Computed values

We ran r²SCAN+rVV10 on a neutral Si atom on Al's site in clean (110) face of AlAs (1.36 nm² cell) and found that its average Si-host bond distance d_avg (surface atomic layer) is 2.38 Å, its mean Si–host bond length d_avg at a site in the second atomic layer is 2.39 Å, its bond length averaged over all bonds from a third-atomic-layer Si atom to the host lattice is 2.39 Å, its mean Si-host bond length in the third subsurface layer is 2.40 Å and its average Si–host bond length for Si in the sixth atomic layer is 2.40 Å.